DFT results

Within r²SCAN+rVV10, Sc3ZrO (scandium zirconium oxide) [Pm-3m] (spin-paired calculation) is found to have a cell volume per atom of 18 Å³ per atom.